Q: What does r2SCAN give for Cr_Ti (7-fold site) in Ti₅Se₄ (space group I4/m, no. 87) (1 of 15 replaced)?
A: The DOS within ~0.4 eV of E_F is 0.678 states/eV per atom.

Q: What does vdW-DF give for a (001) surface slab of WNb₂ (approx. thickness 10 Å, Si instead of the outermost Nb)?
A: The theoretical bandgap energy is 0.0 eV.